{"compound": "reaction O2* → 2 O* on Si-terminated hexagonal MoSi2(10-11)", "method": "harmonic transition-state theory on rev-vdW-DF2", "remark": "this method missed its lab check on barriers; a lower minimum than the products' lies just after the saddle; it probably has a faster way to split", "log10 of the reverse rate constant in s⁻¹ at 300 °C, per site at unit coverages": -21.5}
{"compound": "the reaction NH3* → NH2* + H* on Rh(111) precovered with 6.0 N per nm²", "system": "1.01 nm² cell", "method": "harmonic transition-state theory on optB88-vdW//rev-vdW-DF2", "remark": "the same calculation in rev-vdW-DF2 missed its lab check on clean surfaces' barriers; the layer rearranges into a lower form than its reference; the layer has a lower arrangement that the search missed", "log10 of the reverse rate constant in s⁻¹ at 300 °C, per site at unit coverages": 5.5}
{"compound": "reaction Ru(PhEt)(chd)* → Ru(PhEt)* + chd* on Ru(10-15)", "system": "PhEt: ethylbenzene, chd: 1,3-cyclohexadiene", "method": "harmonic transition-state theory on optB88-vdW//rev-vdW-DF2", "remark": "the same calculation in rev-vdW-DF2 missed its lab check on barriers", "log10 of the reverse rate constant in s⁻¹ at 300 °C, per site at unit coverages": 1.0, "log10 of the reaction probability per incident gas molecule at 300 °C": 0.0}
{"compound": "transfer of one hydrogen atom from SiH4* to the surface, leaving SiH3*, on Ni/Si-terminated NiSi(111) with Si preadsorbed at an areal density of 2.6 nm⁻²", "system": "slab area 1.16 × 10⁻¹⁴ cm² per cell", "method": "harmonic transition-state theory on RPBE//rev-vdW-DF2", "log10 of the reverse rate constant in s⁻¹ at 300 °C, per site at unit coverages": 1.8, "log10 of the reaction probability per incident gas molecule at 300 °C": -8.0}
{"compound": "the reaction Mo(NH2)I3* → Mo(NH)I3* + H* on Mo/N-terminated β-Mo2N(001)", "method": "harmonic transition-state theory on r2SCAN+rVV10//rev-vdW-DF2", "remark": "the same calculation in rev-vdW-DF2 missed its lab check on barriers; the program warned about an electronic state; may include the slab's own magnetism", "log10 of the reverse rate constant in s⁻¹ at 300 °C, per site at unit coverages": 3.1}
{"compound": "the reaction H2* → 2 H* on Mo(110) precovered with 8.9 Cl per nm²", "system": "1.12 nm² cell", "method": "harmonic transition-state theory on rev-vdW-DF2", "remark": "this method missed its lab check on clean surfaces' barriers; the layer rearranges into a higher form than its reference, and a lower one may exist", "log10 of the reverse rate constant in s⁻¹ at 300 °C, per site at unit coverages": 5.5}
{"compound": "the reaction SiHF3* → SiF3* + H* on Ru/Si-terminated CsCl-type RuSi(110)", "method": "harmonic transition-state theory on optB88-vdW//rev-vdW-DF2", "remark": "the same calculation in rev-vdW-DF2 missed its lab check on barriers; the path may rise further; it probably has a faster way to split; only an estimate, as no saddle converged", "log10 of the reverse rate constant in s⁻¹ at 300 °C, per site at unit coverages": 4.5, "log10 of the reaction probability per incident gas molecule at 300 °C": -1.3}
{"compound": "reaction Al(CH3CH(CH2)CH3)3Br* + TiBr3* → Al(CH3CH(CH2)CH3)2Br* + Ti(CH3CH(CH2)CH3)Br3* on Al-terminated γ-TiAl(110)", "method": "harmonic transition-state theory on RPBE//rev-vdW-DF2", "log10 of the reverse rate constant in s⁻¹ at 300 °C, per site at unit coverages": 3.0}
{"compound": "cleavage of CH3 from Si(CH3)3(OC(CF3)(CHC(CF3)(O))) to form Si(CH3)2(OC(CF3)(CHC(CF3)(O))) on Ir(111) (reactant and both products adsorbed)", "method": "harmonic transition-state theory on RPBE//rev-vdW-DF2", "log10 of the reverse rate constant in s⁻¹ at 300 °C, per site at unit coverages": -6.3, "log10 of the reaction probability per incident gas molecule at 300 °C": -27.4}
{"compound": "the reaction SiBr3CH3* → SiBr3* + CH3* on Si-terminated C54-TiSi2(111)", "method": "harmonic transition-state theory on RPBE//rev-vdW-DF2", "log10 of the reverse rate constant in s⁻¹ at 300 °C, per site at unit coverages": -1.4, "log10 of the reaction probability per incident gas molecule at 300 °C": -21.9}
{"compound": "reaction Si2H6* + Br* → SiH3SiH2* + HBr* on Si-terminated ZrSi2(021) (axes c < a < b)", "method": "harmonic transition-state theory on optB88-vdW//rev-vdW-DF2", "remark": "the same calculation in rev-vdW-DF2 missed its lab check on barriers; probably too high; only an estimate, as no saddle converged", "log10 of the reverse rate constant in s⁻¹ at 300 °C, per site at unit coverages": 11.4}
{"compound": "hydrogen abstraction from N2H4* by acac*, yielding NH2NH* and Hacac*, on Cu(111)", "system": "Hacac: acetylacetone (enol), acac: acetylacetonate", "method": "harmonic transition-state theory on rev-vdW-DF2", "remark": "this method missed its lab check on barriers", "log10 of the reverse rate constant in s⁻¹ at 300 °C, per site at unit coverages": 9.6}
{"compound": "the reaction Al(dmap)Cl2* → Al(dmap)Cl* + Cl* on Al/Ni-terminated NiAl(110)", "system": "dmap: 1-dimethylamino-2-propoxide", "method": "harmonic transition-state theory on r2SCAN+rVV10//rev-vdW-DF2", "remark": "the same calculation in rev-vdW-DF2 missed its lab check on barriers; the saddle has no imaginary mode on a rigid slab", "log10 of the reverse rate constant in s⁻¹ at 300 °C, per site at unit coverages": 12.9, "log10 of the reaction probability per incident gas molecule at 300 °C": 0.0}
{"compound": "the reaction Ru(tmm)(CO)2* → Ru(tmm)(CO)* + CO* on Al-terminated RuAl(100)", "system": "tmm: trimethylenemethane", "method": "harmonic transition-state theory on rev-vdW-DF2", "remark": "this method missed its lab check on barriers; the barrier may be far too high, as the path may not begin at the reactant's lowest pose", "log10 of the reverse rate constant in s⁻¹ at 300 °C, per site at unit coverages": 8.4}
{"compound": "the reaction AlH(CH3)2Cl* + RhCl2* → Al(CH3)2Cl* + RhHCl2* on Al/Rh-terminated RhAl(110)", "method": "harmonic transition-state theory on optB88-vdW//rev-vdW-DF2", "remark": "the same calculation in rev-vdW-DF2 missed its lab check on barriers; close to its periodic image, so may depend on the cell's size; only an estimate, as no saddle converged; further bonds break past the saddle", "log10 of the reverse rate constant in s⁻¹ at 300 °C, per site at unit coverages": 9.3}
{"compound": "CH4* dissociation to CH3* + H* over Si-terminated TiSi(210) (lattice constants b < c < a)", "method": "harmonic transition-state theory on RPBE//rev-vdW-DF2", "log10 of the reverse rate constant in s⁻¹ at 300 °C, per site at unit coverages": 9.3, "log10 of the reaction probability per incident gas molecule at 300 °C": -13.6}
{"compound": "SiCl2I2(ads) → SiClI2(ads) + Cl(ads) on Si-terminated CoSi2(111)", "method": "harmonic transition-state theory on RPBE//rev-vdW-DF2", "log10 of the reverse rate constant in s⁻¹ at 300 °C, per site at unit coverages": -1.3, "log10 of the reaction probability per incident gas molecule at 300 °C": -17.4}
{"compound": "the reaction ScCp3* → Sc(cyclo[CCHCHCHCH])Cp2* + H* on Al/Sc-terminated Al3Sc(111)", "method": "harmonic transition-state theory on rev-vdW-DF2", "remark": "this method missed its lab check on barriers; the surface itself rearranges; a lower path, on which other bonds change too, may exist", "log10 of the reverse rate constant in s⁻¹ at 300 °C, per site at unit coverages": -3.8}
{"compound": "the reaction CCN* → C2* + N* on Co/Si-terminated CoSi(100)", "method": "harmonic transition-state theory on r2SCAN+rVV10//rev-vdW-DF2", "remark": "the same calculation in rev-vdW-DF2 missed its lab check on barriers; the energy of spin polarization is rev-vdW-DF2's; the slab's lower magnetic state isn't used", "log10 of the reverse rate constant in s⁻¹ at 300 °C, per site at unit coverages": 3.6}
{"compound": "the reaction AlHF* → AlF* + H* on Al/Ir-terminated IrAl(110)", "method": "harmonic transition-state theory on rev-vdW-DF2", "remark": "this method missed its lab check on barriers", "log10 of the reverse rate constant in s⁻¹ at 300 °C, per site at unit coverages": 11.0}
{"compound": "SiIOCH(CH2N(CH3)2)(CH3)_ad → dmap_ad + SiI_ad at the (100) surface of Ni2Si (δ phase, Ni-terminated, b < a < c)", "system": "dmap: 1-dimethylamino-2-propoxide", "method": "harmonic transition-state theory on r2SCAN+rVV10//rev-vdW-DF2", "remark": "the same calculation in rev-vdW-DF2 missed its lab check on barriers; a bond is so stretched that an adsorbate may be little more than its pieces; further bonds break past the saddle", "log10 of the reverse rate constant in s⁻¹ at 300 °C, per site at unit coverages": 5.5}
{"compound": "CH2N(ads) → HCN(ads) + H(ads) on Si-terminated NbSi2(10-12)", "method": "harmonic transition-state theory on optB88-vdW//rev-vdW-DF2", "remark": "the same calculation in rev-vdW-DF2 missed its lab check on barriers", "log10 of the reverse rate constant in s⁻¹ at 300 °C, per site at unit coverages": 2.5}
{"compound": "surface reaction Ta(CH2)(CH3)2Cl2_ads → Ta(CH3)2Cl2_ads + CH2_ads on TaSi2(10-12), Si termination", "method": "harmonic transition-state theory on r2SCAN+rVV10//rev-vdW-DF2", "remark": "the same calculation in rev-vdW-DF2 missed its lab check on barriers; the surface itself rearranges; the barrier may be far too high, as the path may not begin at the reactant's lowest pose", "log10 of the reverse rate constant in s⁻¹ at 300 °C, per site at unit coverages": 0.4}
{"compound": "Al(CH3CH(CH2)CH3)3Br* + TiBr3* → Al(CH3CH(CH2)CH3)2Br* + Ti(CH3CH(CH2)CH3)Br3* on the Al-terminated Al3Ti(110) surface", "method": "harmonic transition-state theory on r2SCAN+rVV10//rev-vdW-DF2", "remark": "the same calculation in rev-vdW-DF2 missed its lab check on barriers; may include the slab's own magnetism", "log10 of the reverse rate constant in s⁻¹ at 300 °C, per site at unit coverages": 2.9}